DFT results

formula  symmetry  system  method  surface energy γ [J m⁻²]
anti-K2NiF4-type Ba$_4$As$_2$O (101)  -  terminated by half a plane of BaO over Ba  r²SCAN+rVV10  0.58
hexagonal Laves phase HfAl$_2$ (10$\bar{1}$0)  -  terminated by Hf$_2$Al over 2 Al  r2SCAN  1.84
ZrNbO$_4$ (100)  I4$_1$md  terminated by O over ZrNbO$_2$  r2SCAN  0.87
C$_8$H$_{18}$Cu$_3$N$_{12}$O$_6$S$_2$ (1$\bar{1}$0)  P$\bar{1}$  terminated by H (out of HN) over half a plane of H, N (out of HN) and H  r²SCAN+rVV10  0.13
A15 Mo3Ge  Pm-3n  (100) surface, ending in half a plane of Mo over Mo2Ge  r2SCAN  2.48
LaCuMgS$_3$ (100)  P2$_1$/m  terminated by S over Mg  r2SCAN  0.58
Ca2MgNi2  Immm  (011) surface, ending in half a plane of Mg over CaNi  r2SCAN  0.87
Ca$_2$Sb$_2$S$_5$ (10$\bar{1}$)  P2$_1$/c  terminated by Sb$_2$S over S  r²SCAN+rVV10  0.63